DFT results

Calculations on iron-site ruthenium (site 3 of 5) in Fe5Co3Pt8 (space group Pm) (site fraction 1/10) with optB88-vdW yield a D(E) averaged from about 0.4 eV below to about 0.4 eV above EF of 0.955 states/eV per atom, a spin polarization P close to the Fermi level of -40.93 %, a total magnetization of the cell of 43.52 μB and a maximum spin magnetic moment on a single atom of 3.053 μB.
Calculations on the neutral aluminum vacancy in Ca3Pd4Al4 (space group I-42m) (33-atom supercell) with r²SCAN yield a D(E) averaged from about 0.4 eV below to about 0.4 eV above EF of 0.447 states/eV per atom.
With r²SCAN, we obtain for tungsten-site bismuth in WGe2 (tungsten digermanide) (space group I4/mmm) (site fraction 1/9) a D(E) averaged from about 0.4 eV below to about 0.4 eV above EF of 0.278 states/eV per atom.
Calculations on Sr2Au4GaAl3 (space group P-4m2) with GGA-PBEsol yield a D(E) averaged from about 0.4 eV below to about 0.4 eV above EF of 0.456 states/eV per atom.
With GGA-PBEsol, we obtain for carbon-site sulfur in PuNiC2 (space group Amm2) (12.5% S substitution) a D(E) averaged from about 0.4 eV below to about 0.4 eV above EF of 1.541 states/eV per atom, a spin polarization P close to the Fermi level of 73.44 %, a total magnetization of the cell of 20.91 μB and a maximum spin magnetic moment on a single atom of 4.542 μB.
With HSEsol, we obtain for Au3In4 (space group I-43d) (remark: doubtful) a D(E) averaged from about 0.4 eV below to about 0.4 eV above EF of 0.248 states/eV per atom.
Calculations on selenium-site bromine in Sc5PSe4 (space group I4/m) (site fraction 1/12) with HISS yield a D(E) averaged from about 0.4 eV below to about 0.4 eV above EF of 0.309 states/eV per atom.
With GAM, we obtain for the neutral tantalum vacancy in TiTa2AlC2 (space group P6_3/mmc) (48-atom supercell) a D(E) averaged from about 0.4 eV below to about 0.4 eV above EF of 0.310 states/eV per atom.
Calculations on fluorite-type PtSn2 (space group Fm-3m) with GGA-PBEsol yield a D(E) averaged from about 0.4 eV below to about 0.4 eV above EF of 0.365 states/eV per atom.
Calculations on MnCo2Pd3Ni9 (space group Cm) with GGA-PBEsol yield a D(E) averaged from about 0.4 eV below to about 0.4 eV above EF of 1.403 states/eV per atom, a spin polarization P close to the Fermi level of -45.78 %, a maximum spin magnetic moment on a single atom of 3.003 μB and a mixing enthalpy with respect to R3m CoPdNi3 and R3m MnPdNi3 of -8.551 meV atom⁻¹.
Calculations on Zr2AlN (space group R-3m) with v2-sregTM yield a D(E) averaged from about 0.4 eV below to about 0.4 eV above EF of 0.395 states/eV per atom.
Calculations on the neutral gold vacancy in LaPdAuAg (space group R3m) (32-atom supercell) with GGA-PBEsol yield a D(E) averaged from about 0.4 eV below to about 0.4 eV above EF of 0.447 states/eV per atom.
Calculations on InSb2Te3Se (space group Pm) with MS1 yield a D(E) averaged from about 0.4 eV below to about 0.4 eV above EF of 0.371 states/eV per atom.
Calculations on a neutral hafnium-on-manganese antisite in Hf4Mn (space group I4/m) (25-atom supercell) with HSE yield a D(E) averaged from about 0.4 eV below to about 0.4 eV above EF of 0.676 states/eV per atom.
With vdW-DF2, we obtain for NbCoB2 (space group Pnma) a D(E) averaged from about 0.4 eV below to about 0.4 eV above EF of 0.544 states/eV per atom.
Calculations on ScIr6Si4 (space group P-6m2) with vdW-DF-cx yield a D(E) averaged from about 0.4 eV below to about 0.4 eV above EF of 0.354 states/eV per atom.
With HSE, we obtain for V4AuCuC2 (space group P-6m2) a D(E) averaged from about 0.4 eV below to about 0.4 eV above EF of 0.468 states/eV per atom.
Calculations on W substituting for Ti in Zr2Ti3Ir (space group R-3m) (1 in 12) with r2SCAN+SOC yield a D(E) averaged from about 0.4 eV below to about 0.4 eV above EF of 1.052 states/eV per atom.
With r2SCAN+rVV10, we obtain for manganese-site silicon in Cu2Sb-type manganese aluminum germanide (site fraction 1/8) a D(E) averaged from about 0.4 eV below to about 0.4 eV above EF of 0.305 states/eV per atom, a spin polarization P close to the Fermi level of 23.63 %, a total magnetization of the cell of 17.94 μB and a maximum spin magnetic moment on a single atom of 3.047 μB.
Calculations on GaSn2Bi (space group I-42d) with r2SCAN+SOC yield a D(E) averaged from about 0.4 eV below to about 0.4 eV above EF of 0.138 states/eV per atom.
Calculations on Ta3Cr (space group P4/mmm) with r2SCAN+rVV10 yield a D(E) averaged from about 0.4 eV below to about 0.4 eV above EF of 1.107 states/eV per atom.
With LDA, we obtain for NbSnPt2S8 (space group C2/m) a D(E) averaged from about 0.4 eV below to about 0.4 eV above EF of 0.222 states/eV per atom.
With r²SCAN, we obtain for the neutral phosphorus vacancy (site 1 of 3) in Y6P5As (space group C2/m) (36-atom supercell) a D(E) averaged from about 0.4 eV below to about 0.4 eV above EF of 0.179 states/eV per atom.
Calculations on the neutral silicon vacancy (site 10 of 13) in Ge2Si13C (space group Cm) (32-atom supercell) with GGA-PBEsol (remark: doubtful: a label or description may not fit the structure that was computed) yield a D(E) averaged from about 0.4 eV below to about 0.4 eV above EF of 0.174 states/eV per atom.